Relaxed structures from a DFT study of these cases:
- C on O's site with added H near the interface of amorphous SiO2 on amorphous InGaZnO4 (model 2)
- C on O's site near the interface of amorphous SiO2 on amorphous InGaZnO4 (model 2)

They can include metastable forms and reference structures, such as a clean host or a free molecule. Learned potentials proposed many of the starting structures, and made any amorphous part.

A periodic cell (CGa20In20O149Si35Zn20, charge +4), relaxed in r2SCAN:
245
Lattice="11 0 0 0 11 0 0 0 26.7144" pbc="T T T"
O 3.417 9.083 0.006
In 8.338 5.865 0.093
Zn 8.979 1.157 0.221
O 6.952 1.5 0.211
Zn 10.716 3.532 0.539
O 7.157 4.005 0.577
O 6.538 6.929 0.7
Zn 5.807 0.192 0.892
O 6.671 9.491 0.878
O 9.677 10.517 0.959
Zn 2.669 7.581 1.083
Ga 2.483 10.47 1.067
O 9.637 7.777 1.164
Zn 2.379 2.458 1.705
O 3.8 6.249 1.744
O 1.464 9.054 1.818
O 4.178 10.971 1.774
O 9.59 2.422 1.863
O 1.047 4.021 1.958
O 9.036 5.341 2.052
O 1.582 0.771 2.16
In 8.389 9.195 2.177
Zn 10.642 6.629 2.272
Zn 10.534 0.598 2.426
In 7.85 3.444 2.533
In 5.596 6.67 2.582
O 3.482 3.238 3.031
In 2.724 5.151 3.146
O 1.272 6.729 3.275
O 6.614 1.994 3.373
O 7.324 7.657 3.377
Ga 4.558 10.205 3.437
O 8.934 10.722 3.51
In 10.937 3.361 3.574
O 6.694 5.065 3.617
Ga 1.691 8.551 3.621
Ga 8.378 6.027 3.719
O 3.575 8.665 3.754
O 6.343 10.162 3.823
Zn 4.825 2.334 4.021
Zn 1.913 0.733 4.246
Ga 7.399 0.626 4.345
O 0.142 1.486 4.296
O 9.156 4.082 4.33
O 9.808 6.986 4.304
O 3.852 0.561 4.48
O 4.384 6.164 4.505
O 0.979 9.887 4.695
O 1.516 4.482 4.997
Zn 6.933 8.66 5.127
Zn 10.059 10.918 5.162
Ga 5.762 5.113 5.326
In 0.295 6.235 5.467
O 8.618 1.261 5.62
Ga 3.753 7.617 5.553
O 4.628 3.572 5.664
O 1.85 7.665 5.731
O 5.034 8.937 6.043
Ga 2.783 3.517 6.053
O 6.702 6.766 6.125
O 8.408 9.522 6.121
O 6.152 0.956 6.296
O 2.397 1.712 6.314
In 8.993 3.189 6.275
O 7.112 4.267 6.414
In 4.315 0.011 6.487
Ga 1.181 9.385 6.551
O 9.731 5.355 6.809
O 10.984 10.864 6.96
Zn 6.112 2.721 7.213
Ga 7.929 5.88 7.2
Zn 7.83 0.379 7.256
O 10.806 2.919 7.306
O 4.015 6.635 7.264
Ga 0.858 1.423 7.352
O 2.743 9.884 7.377
Zn 5.65 7.718 7.55
Ga 9.262 8.898 7.586
O 0.052 8.326 7.689
O 2.685 4.011 7.837
O 8.013 2.299 8.137
Zn 10.998 4.595 8.144
O 8.555 7.365 8.329
Ga 2.947 5.753 8.419
O 4.471 0.625 8.618
Zn 3.31 2.357 8.788
O 8.482 10.184 8.772
O 7.129 5.504 8.935
O 1.143 5.983 8.865
O 5.318 3.143 8.98
O 1.587 1.439 9.063
O 5.565 8.773 9.095
In 3.691 9.72 9.234
Ga 0.732 7.844 9.398
Ga 8.624 2.818 9.773
Ga 5.718 4.751 9.762
O 9.523 4.543 9.882
Ga 8.66 6.266 9.856
O 2.629 7.942 9.864
Zn 9.923 10.802 9.957
O 3.946 5.472 10.061
In 5.426 1.371 10.33
O 9.989 1.702 10.312
In 7.179 9.21 10.26
O 0.325 9.494 10.317
Ga 0.768 2.117 10.541
O 10.503 7 10.652
Zn 0.243 5.261 10.825
O 3.628 2.4 10.938
O 7.334 2.247 11.084
O 1.359 3.81 11.092
O 7.972 7.406 11.157
O 3.591 10.601 11.169
Ga 3.212 4.228 11.372
Ga 3.547 7.233 11.373
O 6.2 4.936 11.526
O 8.832 10.047 11.513
O 6.199 10.722 11.456
In 1.648 10.124 11.768
O 5.247 7.859 11.924
O 1.101 1.141 12.038
In 9.76 8.324 12.222
O 2.711 5.845 12.381
In 7.834 0.622 12.509
Zn 6.236 3.415 12.585
O 2.781 8.456 12.64
In 6.74 6.575 12.709
In 4.624 9.713 12.805
In 2.753 1.887 13.029
O 4.18 3.667 12.982
O 10.656 6.528 13.417
O 0.405 9.243 13.433
O 8.229 5.196 13.472
Zn 1.492 7.284 13.551
O 6.476 1.911 13.655
O 8.228 7.921 13.793
O 2.469 10.901 13.896
Si 9.544 5.681 14.178
O 8.725 0.175 14.275
In 3.553 5.138 14.287
O 5.648 10.559 14.374
O 5.478 6.238 14.488
Si 1.233 10.116 14.612
O 2.208 3.156 14.655
Si 5.77 1.078 14.874
O 10.237 4.312 14.907
O 4.271 1.665 15.196
O 2.352 6.584 15.223
O 0.151 0.041 15.36
Si 8.357 8.006 15.386
Si 9.573 10.713 15.525
O 1.814 9.07 15.695
O 9.128 6.448 15.761
O 4.34 8.223 15.795
Si 3.157 2.654 15.86
O 9.039 2.821 15.919
Si 5.525 7.126 15.867
O 9.373 9.112 15.88
C 9.592 3.946 15.973
O 6.943 7.876 16.111
O 6.675 1.427 16.194
O 3.97 4.061 16.237
Si 2.784 7.878 16.154
O 9.044 0.446 16.884
Si 8.085 1.701 16.885
O 2.388 2.058 17.099
O 5.273 6.125 17.106
Si 9.286 5.46 17.201
Si 4.642 4.727 17.587
O 2.664 7.606 17.713
O 7.939 5.064 17.936
O 5.764 3.717 18.123
O 10.337 6.147 18.155
O 0.408 0.809 18.315
O 8.006 2.445 18.284
Si 1.694 1.793 18.534
Si 7.246 3.795 18.743
O 3.507 4.895 18.681
O 1.191 3.194 19.168
Si 2.515 7.934 19.297
O 9.779 9.726 19.289
O 2.807 1.081 19.463
Si 10.682 0.065 19.573
O 2.938 9.449 19.594
Si 10.742 6.542 19.749
O 0.996 7.531 19.66
Si 3.646 5.414 20.232
O 3.466 7.006 20.193
O 7.346 3.94 20.314
O 9.729 1.123 20.354
Si 2.502 10.784 20.403
O 0.012 5.122 20.472
O 9.576 7.397 20.463
Si 1.109 3.917 20.627
Si 9.179 8.97 20.64
O 0.905 10.688 20.577
O 5.119 5.155 20.751
O 2.51 4.619 21.039
O 7.585 9.028 20.956
Si 6.35 4.457 21.503
O 0.825 2.765 21.717
Si 9.243 0.574 21.813
O 9.729 9.974 21.841
O 3.186 10.997 21.824
O 7.623 0.521 21.875
O 5.477 9.885 22.202
Si 7.072 10.001 22.184
O 5.772 3.187 22.301
O 7.114 5.542 22.369
Si 4.29 10.68 22.948
O 9.899 1.488 22.962
Si 0.334 2.221 23.16
O 9.472 4.992 23.387
O 8.716 7.422 23.366
O 4.919 1.025 23.592
Si 8.137 5.914 23.562
Si 5.259 2.592 23.695
O 7.659 9.724 23.676
O 1.27 1.192 24.021
O 3.632 9.803 24.129
O 3.875 3.31 24.208
O 0.358 3.472 24.165
O 0.829 5.989 24.253
Si 8.725 8.704 24.354
Si 10.656 4.88 24.458
O 6.413 2.886 24.804
O 3.137 7.271 24.787
O 10.161 9.247 24.782
O 7.461 5.681 24.978
Si 3.877 8.652 25.226
Si 1.952 6.322 25.364
O 5.473 8.407 25.359
Si 1.109 1.236 25.643
Si 3.377 3.485 25.729
O 8.035 8.228 25.776
O 2.631 4.907 25.917
O 10.14 4.901 26.019
O 10.704 1.835 26.189
O 2.312 2.296 26.261
O 1.397 10.771 26.273
Si 6.301 2.952 26.417
Si 6.591 8.273 26.495
O 1.216 7.119 26.582
O 4.675 3.168 26.706
In 10.907 9.023 26.671

A periodic cell (CGa20In20O149Si35Zn20, charge +2), relaxed in r2SCAN:
245
Lattice="11 0 0 0 11 0 0 0 26.7144" pbc="T T T"
In 10.949 9.053 0.018
In 8.389 5.903 0.134
O 3.428 9.088 0.058
Zn 8.989 1.191 0.234
O 6.957 1.53 0.186
Zn 10.69 3.556 0.608
O 7.182 4.041 0.582
O 6.606 6.973 0.717
Zn 5.838 0.239 0.933
O 6.712 9.537 0.896
O 9.699 10.553 0.968
Ga 2.496 10.524 1.075
Zn 2.632 7.576 1.192
O 9.668 7.79 1.217
Zn 2.328 2.549 1.731
O 3.902 6.262 1.715
O 4.186 0.042 1.765
O 9.533 2.432 1.815
O 1.425 9.166 1.808
O 1.003 4.078 2.012
O 1.583 0.845 2.148
O 9.065 5.355 2.098
In 8.432 9.239 2.205
Zn 10.676 6.612 2.341
Zn 10.532 0.717 2.431
In 7.863 3.467 2.566
In 5.676 6.688 2.588
O 3.465 3.307 3.035
O 1.442 6.839 2.978
In 2.786 5.242 3.182
O 6.586 2.018 3.357
O 7.435 7.664 3.422
Ga 4.548 10.26 3.425
O 8.924 10.804 3.51
O 6.724 5.097 3.645
Ga 1.658 8.594 3.624
O 3.557 8.737 3.72
In 0.014 3.564 3.76
Ga 8.464 6.018 3.814
O 6.338 10.192 3.785
Zn 4.805 2.387 4.022
Zn 1.903 0.812 4.221
O 0.143 1.608 4.277
Ga 7.366 0.666 4.367
O 9.115 4.086 4.378
O 10.019 6.812 4.403
O 3.84 0.614 4.468
O 4.407 6.234 4.473
O 0.937 9.989 4.637
Zn 10.06 0.042 5.137
O 1.514 4.628 5.08
Zn 6.892 8.691 5.107
Ga 5.734 5.147 5.328
Ga 3.738 7.687 5.506
O 8.598 1.319 5.63
O 4.587 3.621 5.641
O 1.835 7.762 5.582
In 0.275 6.343 6.008
O 5.022 8.991 6.017
Ga 2.757 3.586 6.095
O 6.676 6.796 6.12
O 8.336 9.574 6.081
O 6.132 0.993 6.257
O 2.375 1.766 6.301
In 8.957 3.234 6.344
O 7.036 4.282 6.436
In 4.283 0.055 6.478
Ga 1.135 9.47 6.473
O 10.955 10.922 6.941
O 9.59 5.325 7
Zn 6.065 2.734 7.227
O 3.997 6.659 7.177
Zn 7.799 0.429 7.254
O 10.822 2.982 7.303
Ga 7.816 5.886 7.255
O 2.701 9.884 7.322
Ga 0.844 1.471 7.352
Zn 5.605 7.755 7.524
O 10.957 8.315 7.492
Ga 9.174 8.927 7.532
O 2.759 4.038 7.886
O 7.998 2.333 8.153
O 1.061 6.096 8.286
Zn 10.872 4.531 8.408
Ga 2.931 5.83 8.388
O 8.455 7.439 8.365
O 4.435 0.597 8.589
O 8.461 10.226 8.733
Zn 3.3 2.357 8.786
O 5.321 3.095 9.012
O 7.101 5.497 8.978
O 1.565 1.442 9.053
O 5.514 8.747 9.103
In 3.622 9.679 9.191
Ga 0.706 7.797 9.259
O 2.619 7.76 9.705
Ga 8.567 2.782 9.827
Ga 5.69 4.707 9.79
Ga 8.658 6.264 9.844
Zn 9.959 10.785 9.888
O 9.491 4.52 10.009
O 3.915 5.457 10.06
O 0.421 9.501 10.122
In 7.192 9.178 10.2
O 9.974 1.684 10.283
In 5.344 1.292 10.366
Ga 0.746 2.127 10.531
O 10.534 6.973 10.55
O 3.532 2.386 10.903
O 1.261 3.878 10.984
O 7.303 2.187 11.115
O 3.58 10.588 11.12
O 7.975 7.374 11.17
Ga 3.132 4.195 11.345
Zn 0.001 5.24 11.327
Ga 3.538 7.154 11.299
O 6.191 4.872 11.541
O 8.89 10.028 11.456
O 6.21 10.636 11.46
In 1.611 10.112 11.72
O 5.217 7.762 11.932
O 1.066 1.131 12.026
In 9.739 8.284 12.186
O 2.663 5.801 12.38
In 7.842 0.561 12.5
O 2.737 8.42 12.494
Zn 6.217 3.339 12.598
In 6.738 6.508 12.708
In 4.629 9.652 12.743
In 2.763 1.821 13.021
O 4.159 3.618 12.952
O 10.654 6.232 13.229
O 8.182 5.082 13.497
Zn 1.491 7.228 13.474
O 0.403 9.088 13.465
O 6.476 1.831 13.682
O 8.293 7.833 13.781
O 2.416 10.823 13.851
Si 9.547 5.492 14.157
O 8.683 0.015 14.274
In 3.543 5.089 14.262
O 5.593 10.478 14.383
O 5.474 6.16 14.494
Si 1.216 10.033 14.606
O 2.213 3.116 14.66
Si 5.757 0.99 14.884
O 10.29 4.197 14.915
O 4.26 1.604 15.208
O 2.341 6.573 15.18
O 0.122 10.957 15.338
Si 8.413 7.896 15.374
Si 9.546 10.622 15.534
O 9.205 6.363 15.719
O 1.849 9.059 15.727
O 4.367 8.155 15.802
Si 3.165 2.614 15.857
O 8.943 2.763 15.904
Si 5.55 7.053 15.86
O 9.388 9.02 15.918
C 9.627 3.855 16.02
Si 2.801 7.836 16.133
O 6.986 7.769 16.084
O 6.645 1.313 16.224
O 3.98 4.017 16.246
O 9.029 0.381 16.88
Si 8.075 1.652 16.861
O 2.406 2.025 17.111
O 5.303 6.073 17.12
Si 9.331 5.34 17.169
Si 4.664 4.678 17.587
O 2.686 7.546 17.697
O 7.976 4.992 17.934
O 5.775 3.667 18.141
O 10.326 6.108 18.145
O 0.424 0.789 18.325
O 7.989 2.358 18.294
Si 1.71 1.774 18.539
Si 7.271 3.735 18.735
O 3.537 4.863 18.692
O 1.217 3.176 19.177
Si 2.514 7.908 19.265
O 9.779 9.719 19.306
O 2.817 1.059 19.481
Si 10.699 0.046 19.581
O 0.983 7.539 19.612
O 2.949 9.424 19.562
Si 10.742 6.529 19.715
Si 3.674 5.401 20.232
O 3.441 6.986 20.195
O 7.362 3.92 20.31
O 9.769 1.117 20.372
Si 2.52 10.746 20.399
O 0.06 5.129 20.467
O 9.591 7.385 20.463
Si 1.141 3.913 20.627
O 0.924 10.647 20.576
Si 9.196 8.957 20.66
O 5.157 5.195 20.756
O 2.555 4.587 21.047
O 7.606 9.021 20.996
Si 6.383 4.47 21.497
O 0.836 2.769 21.72
Si 9.278 0.572 21.827
O 3.212 10.933 21.823
O 7.657 0.525 21.879
O 9.757 9.968 21.855
Si 7.109 10.011 22.221
O 5.775 3.215 22.298
O 5.516 9.892 22.259
O 7.163 5.536 22.377
O 9.926 1.492 22.975
Si 4.309 10.688 22.975
Si 0.355 2.243 23.173
O 9.515 5.033 23.403
O 8.727 7.454 23.373
O 4.912 1.065 23.569
Si 8.17 5.937 23.58
Si 5.264 2.63 23.698
O 7.721 9.765 23.706
O 1.304 1.229 24.027
O 3.888 3.352 24.215
O 0.382 3.503 24.16
O 3.665 9.844 24.183
O 0.869 6.016 24.267
Si 8.777 8.725 24.381
Si 10.694 4.913 24.483
O 6.425 2.925 24.798
O 3.175 7.31 24.791
O 10.221 9.233 24.813
O 7.509 5.712 25.002
Si 3.9 8.683 25.284
Si 1.987 6.372 25.382
O 5.503 8.447 25.394
Si 1.137 1.286 25.655
Si 3.4 3.533 25.744
O 8.072 8.264 25.793
O 2.665 4.957 25.93
O 10.175 4.926 26.039
O 10.726 1.876 26.186
O 2.328 2.356 26.266
O 1.445 10.822 26.261
Si 6.326 2.993 26.419
Si 6.633 8.319 26.52
O 1.246 7.171 26.581
O 4.703 3.214 26.705

A periodic cell (CGa20HIn20O149Si35Zn20, charge +5), relaxed in r2SCAN:
246
Lattice="11 0 0 0 11 0 0 0 26.7144" pbc="T T T"
O 4.663 3.081 0.024
O 3.449 9.132 0.003
In 10.863 9.095 0.005
In 8.251 5.767 0.075
O 1.229 6.913 0.07
Zn 8.921 1.153 0.208
O 6.934 1.441 0.224
Zn 10.672 3.451 0.529
O 7.143 3.946 0.618
O 6.52 6.886 0.685
Zn 5.789 0.13 0.915
O 6.674 9.45 0.877
O 9.627 10.55 0.976
Zn 2.765 7.653 1.089
Ga 2.472 10.5 1.059
O 9.742 7.815 1.248
Zn 2.345 2.502 1.685
Zn 10.944 6.343 1.656
O 3.8 6.259 1.765
O 1.479 9.061 1.786
O 4.147 10.987 1.792
O 9.579 2.42 1.881
O 0.992 4.111 1.91
O 9.083 5.372 2.022
O 1.526 0.806 2.111
In 8.414 9.194 2.19
Zn 10.465 0.623 2.451
In 7.881 3.474 2.611
In 5.615 6.664 2.584
O 3.395 3.255 3.063
In 2.717 5.206 3.187
O 1.11 6.684 3.269
O 7.321 7.699 3.332
O 6.595 2.032 3.393
Ga 4.517 10.184 3.447
O 8.896 10.742 3.533
In 10.99 3.359 3.576
O 6.762 5.117 3.607
Ga 8.475 6.144 3.647
Ga 1.603 8.496 3.582
O 3.505 8.652 3.74
O 6.302 10.18 3.813
Zn 4.791 2.346 3.981
Zn 1.881 0.646 4.131
O 0.181 1.494 4.332
O 9.243 4.116 4.334
Ga 7.337 0.649 4.389
O 3.788 0.567 4.457
O 4.391 6.17 4.497
O 0.925 9.854 4.644
O 9.537 7.1 4.744
O 1.512 4.471 5.001
Zn 6.941 8.662 5.107
Zn 10.03 10.939 5.162
Ga 5.81 5.139 5.304
In 0.221 6.225 5.38
Ga 3.728 7.632 5.533
O 8.614 1.295 5.617
O 4.647 3.599 5.646
O 1.815 7.632 5.697
Ga 2.816 3.526 6.028
O 5.016 8.944 6.014
O 6.7 6.769 6.113
O 6.141 0.957 6.231
O 8.326 9.586 6.171
In 9.034 3.199 6.292
In 4.293 0.016 6.449
O 7.145 4.268 6.383
O 2.529 1.737 6.49
Ga 1.153 9.337 6.501
O 9.782 5.248 6.903
O 10.984 10.829 6.921
Ga 7.987 5.886 7.14
Zn 6.118 2.728 7.154
Zn 7.816 0.381 7.25
O 10.823 2.811 7.34
O 3.997 6.674 7.251
O 2.707 9.871 7.326
Ga 0.897 1.338 7.354
Zn 5.672 7.707 7.518
Ga 9.224 8.889 7.577
O 0.021 8.34 7.693
O 2.572 4.079 7.8
Zn 0.338 4.501 7.929
O 7.969 2.28 8.144
O 8.541 7.345 8.316
Ga 2.941 5.812 8.41
O 4.467 0.577 8.565
Zn 3.27 2.325 8.664
O 8.448 10.155 8.803
O 5.229 3.131 8.902
O 7.051 5.541 8.873
O 1.139 5.977 8.868
O 1.584 1.369 9.096
O 5.535 8.726 9.085
In 3.671 9.682 9.166
Ga 0.666 7.803 9.368
Ga 5.675 4.729 9.685
Ga 8.561 2.801 9.784
Ga 8.573 6.231 9.847
O 2.559 7.956 9.847
O 3.924 5.479 10.044
Zn 9.833 10.796 10.004
O 9.316 4.506 10.116
In 5.363 1.33 10.265
O 9.938 1.687 10.337
In 7.121 9.19 10.268
O 0.188 9.411 10.425
Ga 0.727 2.092 10.527
O 10.424 6.935 10.563
Zn 0.119 5.165 10.7
O 3.63 2.404 10.958
O 1.321 3.793 11.044
O 7.237 2.206 11.062
O 3.554 10.585 11.095
O 7.936 7.384 11.206
Ga 3.149 4.24 11.331
Ga 3.487 7.257 11.346
O 6.129 10.711 11.447
O 6.197 4.872 11.468
O 8.734 10.004 11.566
In 1.63 10.146 11.714
O 5.189 7.907 11.875
O 1.063 1.143 12.047
In 9.866 8.344 12.078
O 2.7 5.859 12.367
In 7.742 0.613 12.51
Zn 5.983 3.299 12.452
In 6.587 6.553 12.594
O 2.756 8.479 12.622
In 4.559 9.769 12.798
In 2.702 1.913 13.03
O 4.103 3.698 12.976
H 8.456 4.275 13.22
O 10.705 6.583 13.352
O 0.405 9.301 13.406
O 8.264 5.191 13.453
Zn 1.505 7.305 13.543
O 6.483 1.987 13.678
O 8.465 7.525 13.944
O 2.528 10.904 13.861
O 8.781 0.31 14.216
Si 9.479 6.045 14.222
In 3.494 5.148 14.294
O 5.7 10.607 14.319
O 5.495 6.277 14.432
Si 1.261 10.144 14.572
O 2.207 3.163 14.685
Si 5.789 1.116 14.879
O 10.144 4.551 14.893
O 4.283 1.668 15.215
O 2.328 6.6 15.236
O 0.208 0.11 15.307
Si 8.381 8.044 15.504
Si 9.622 10.832 15.459
O 4.31 8.248 15.737
O 1.797 9.089 15.669
O 9.014 2.963 15.845
Si 5.513 7.178 15.809
O 9.349 9.235 15.811
Si 3.182 2.67 15.878
C 9.58 4.088 15.958
O 9.144 6.555 15.956
O 6.891 8.016 16.032
O 6.714 1.454 16.186
O 4.012 4.084 16.211
Si 2.765 7.905 16.152
O 9.131 0.569 16.82
Si 8.135 1.792 16.833
O 5.318 6.161 17.041
O 2.429 2.099 17.132
Si 9.359 5.489 17.318
Si 4.699 4.761 17.553
O 2.679 7.658 17.715
O 5.841 3.769 18.077
O 8.013 5.131 18.071
O 8.083 2.506 18.245
O 10.457 6.144 18.234
O 0.447 0.833 18.331
Si 1.725 1.824 18.561
O 3.567 4.923 18.65
Si 7.295 3.813 18.768
O 1.217 3.223 19.196
Si 2.584 7.962 19.314
O 9.825 9.739 19.3
O 2.842 1.114 19.487
Si 10.721 0.084 19.587
O 2.997 9.479 19.609
O 1.086 7.543 19.736
Si 10.828 6.561 19.828
Si 3.712 5.427 20.208
O 3.572 7.024 20.16
O 7.359 3.837 20.344
O 9.755 1.136 20.363
Si 2.543 10.809 20.417
O 9.649 7.421 20.506
O 0.069 5.144 20.563
O 0.947 10.706 20.588
Si 1.167 3.937 20.66
O 5.177 5.126 20.724
Si 9.232 8.989 20.66
O 2.577 4.646 21.025
O 7.637 9.028 20.966
Si 6.373 4.409 21.513
O 3.232 0.016 21.838
Si 9.266 0.592 21.822
O 0.895 2.784 21.751
O 7.648 0.515 21.901
O 9.771 9.998 21.86
O 5.514 9.855 22.201
Si 7.108 9.988 22.197
O 5.773 3.167 22.334
O 7.158 5.51 22.34
O 9.913 1.528 22.96
Si 4.327 10.646 22.951
Si 0.359 2.232 23.172
O 9.489 4.965 23.416
O 8.736 7.39 23.379
O 4.973 0.967 23.631
Si 8.148 5.886 23.553
Si 5.28 2.543 23.72
O 7.687 9.697 23.692
O 1.271 1.175 24.022
O 3.639 9.739 24.096
O 3.876 3.228 24.224
O 0.387 3.466 24.204
O 0.824 5.986 24.358
Si 8.744 8.668 24.371
Si 10.659 4.862 24.497
O 6.417 2.862 24.84
O 10.179 9.212 24.804
O 7.426 5.64 24.946
O 3.091 7.251 24.922
Si 3.885 8.636 25.235
O 5.478 8.366 25.356
Si 1.959 6.236 25.476
Si 1.081 1.202 25.636
Si 3.383 3.4 25.741
O 8.053 8.177 25.792
O 2.664 4.825 25.947
O 10.118 4.877 26.058
O 10.667 1.79 26.171
O 2.289 2.243 26.277
O 1.369 10.736 26.263
Si 6.29 2.892 26.451
Si 6.599 8.239 26.493

A periodic cell (CGa20HIn20O149Si35Zn20, charge +5), relaxed in r2SCAN:
246
Lattice="11 0 0 0 11 0 0 0 26.7144" pbc="T T T"
O 4.641 3.161 0.03
In 8.346 5.852 0.094
Zn 8.956 1.132 0.19
O 6.927 1.493 0.22
Zn 10.721 3.505 0.528
O 7.138 3.996 0.596
O 6.529 6.921 0.66
Zn 5.776 0.165 0.856
O 6.641 9.471 0.863
O 9.658 10.489 0.93
Zn 2.706 7.595 1.012
Ga 2.477 10.455 1.031
O 9.635 7.744 1.111
Zn 2.388 2.423 1.727
O 3.792 6.254 1.732
O 1.497 9.029 1.797
O 4.16 10.95 1.78
O 9.601 2.379 1.866
O 1.056 3.988 1.954
O 9.047 5.314 2.045
In 8.385 9.164 2.127
O 1.556 0.737 2.152
Zn 10.645 6.615 2.236
Zn 10.513 0.558 2.403
In 7.859 3.413 2.531
In 5.598 6.654 2.552
O 3.463 3.192 3.1
In 2.721 5.126 3.101
O 1.268 6.715 3.281
O 7.314 7.653 3.317
O 6.621 1.973 3.406
Ga 4.551 10.186 3.439
O 8.946 10.672 3.503
In 10.938 3.299 3.561
O 6.697 5.039 3.586
Ga 1.708 8.536 3.587
Ga 8.357 6.033 3.681
O 3.578 8.644 3.794
O 6.327 10.138 3.868
Zn 4.833 2.289 4.061
Zn 1.903 0.634 4.181
O 9.787 6.993 4.243
Ga 7.422 0.585 4.324
O 9.151 4.005 4.313
O 0.184 1.452 4.362
O 3.818 0.519 4.517
O 4.39 6.125 4.517
O 0.971 9.815 4.701
O 1.505 4.448 4.934
Zn 6.952 8.613 5.126
Zn 10.074 10.846 5.169
Ga 5.821 5.098 5.309
In 0.307 6.231 5.348
O 8.616 1.168 5.646
Ga 3.757 7.573 5.577
O 4.671 3.573 5.713
O 1.843 7.613 5.807
Ga 2.808 3.571 5.975
O 6.827 6.721 5.986
O 5.079 8.833 6.09
O 8.436 9.415 6.181
O 6.143 0.919 6.319
In 8.994 3.11 6.259
O 7.169 4.232 6.445
O 2.52 1.789 6.495
In 4.384 10.881 6.488
Ga 1.18 9.32 6.588
O 9.844 5.298 6.7
O 0.024 10.827 6.948
Ga 8.053 5.873 7.098
Zn 6.109 2.679 7.234
Zn 7.806 0.286 7.265
Ga 0.878 1.369 7.35
O 10.759 2.81 7.338
O 3.981 6.619 7.3
O 2.751 9.876 7.372
Zn 5.7 7.536 7.612
O 2.466 4.146 7.736
Ga 9.233 8.772 7.676
O 0.055 8.367 7.838
Zn 0.289 4.53 7.851
O 7.912 2.242 8.173
Zn 3.29 2.284 8.422
Ga 2.846 5.831 8.443
O 8.695 7.148 8.419
O 6.64 5.864 8.591
O 4.484 0.611 8.662
O 8.439 10.097 8.802
O 1.036 5.989 8.927
O 5.097 3.125 8.995
O 5.539 8.796 9.044
O 1.647 1.425 9.078
In 3.675 9.716 9.235
Ga 0.64 7.801 9.546
Ga 5.549 4.795 9.576
Ga 8.536 2.791 9.795
O 9.263 4.566 9.871
Ga 8.09 6.068 9.91
O 2.538 7.983 9.896
Zn 9.798 10.861 9.98
O 3.849 5.487 10.093
O 9.984 1.744 10.236
In 7.067 9.242 10.291
In 5.239 1.412 10.448
Ga 0.769 2.102 10.515
Zn 0.057 5.08 10.533
O 0.092 9.439 10.485
O 1.378 3.79 11.014
O 6.769 4.987 10.966
O 7.264 2.209 11.127
O 10.819 6.935 11.129
O 7.94 7.457 11.205
O 3.475 10.639 11.158
Ga 3.427 7.23 11.384
Ga 3.203 4.302 11.492
O 8.675 10.147 11.538
O 6.061 10.726 11.484
O 3.76 2.504 11.604
O 5.158 7.856 11.813
In 1.577 10.067 11.786
O 0.957 1.075 12.024
In 9.713 8.478 12.119
Zn 6.594 3.57 12.507
O 2.61 5.861 12.453
H 10.747 6.288 12.48
In 7.648 0.586 12.645
In 6.46 6.407 12.57
O 4.919 4.651 12.721
O 2.763 8.472 12.677
In 4.556 9.722 12.78
In 2.53 1.773 13.132
O 7.992 5.146 13.431
O 10.741 6.094 13.484
O 0.378 9.101 13.53
Zn 1.479 7.262 13.634
O 6.514 2.042 13.74
O 2.388 10.844 13.924
O 8.696 7.522 13.958
Si 9.255 5.796 14.177
In 3.761 5.342 14.281
O 5.625 10.661 14.272
O 8.621 10.863 14.307
O 2.504 3.383 14.474
O 5.529 6.613 14.514
Si 1.166 10.065 14.675
Si 5.76 1.145 14.883
O 9.872 4.294 14.871
O 4.258 1.71 15.215
O 0.086 0.075 15.305
O 2.478 6.7 15.253
Si 8.525 7.952 15.541
Si 9.542 10.645 15.576
Si 3.262 2.835 15.824
O 1.787 9.124 15.818
Si 5.606 7.377 15.941
O 8.944 2.744 16.022
C 9.458 3.9 16.008
O 9.058 6.371 15.951
O 4.374 8.422 15.992
O 9.562 9.046 15.996
O 7.038 8.136 16.073
O 6.623 1.354 16.249
O 4.123 4.2 16.203
Si 2.823 7.969 16.25
O 8.986 0.369 16.914
Si 8.026 1.626 16.961
O 2.316 2.305 16.975
O 5.458 6.249 17.099
Si 9.352 5.361 17.328
Si 4.778 4.865 17.584
O 2.67 7.605 17.781
O 5.834 3.792 18.123
O 0.421 0.908 18.231
O 8.077 4.972 18.174
O 10.451 6.103 18.192
Si 1.709 1.896 18.441
O 7.924 2.313 18.382
O 3.601 5.028 18.634
Si 7.27 3.711 18.854
O 1.22 3.257 19.163
O 9.856 9.777 19.235
O 2.858 1.13 19.286
Si 2.554 7.979 19.358
Si 10.727 0.142 19.507
O 2.99 9.502 19.585
O 1.041 7.575 19.739
Si 10.801 6.563 19.784
Si 3.715 5.471 20.215
O 3.521 7.062 20.25
O 9.764 1.177 20.304
Si 2.565 10.884 20.314
O 7.329 3.787 20.427
O 9.603 7.438 20.418
O 0.074 5.161 20.546
O 0.969 10.808 20.498
Si 1.173 3.953 20.638
Si 9.233 9.021 20.579
O 5.192 5.183 20.707
O 7.634 9.089 20.876
O 2.594 4.637 20.998
Si 6.331 4.427 21.545
O 3.252 0.13 21.735
O 0.914 2.789 21.721
O 7.667 0.562 21.834
Si 9.286 0.614 21.762
O 9.783 10.018 21.784
O 5.506 9.942 22.113
Si 7.103 10.042 22.112
O 5.657 3.205 22.334
O 7.107 5.509 22.399
O 9.944 1.519 22.916
Si 4.308 10.702 22.878
Si 0.381 2.232 23.144
O 8.713 7.407 23.349
O 9.469 4.97 23.398
O 4.921 0.999 23.63
Si 8.141 5.902 23.569
O 7.67 9.728 23.603
Si 5.207 2.578 23.729
O 1.29 1.19 24.021
O 3.626 9.754 23.997
O 3.814 3.267 24.245
O 0.385 3.468 24.169
O 0.821 5.986 24.242
Si 8.716 8.709 24.309
Si 10.66 4.867 24.458
O 10.155 9.253 24.731
O 6.366 2.9 24.827
O 3.14 7.25 24.765
O 7.469 5.688 24.99
Si 3.874 8.652 25.147
Si 1.948 6.315 25.346
O 5.469 8.413 25.311
Si 1.086 1.228 25.636
O 8.025 8.27 25.743
Si 3.339 3.473 25.763
O 2.608 4.905 25.937
O 10.153 4.886 26.024
O 10.671 1.818 26.166
O 2.275 2.284 26.3
O 1.365 10.759 26.264
Si 6.27 2.95 26.439
Si 6.579 8.267 26.454
O 1.22 7.13 26.56
In 10.891 9.002 26.612
O 3.415 9.112 26.641
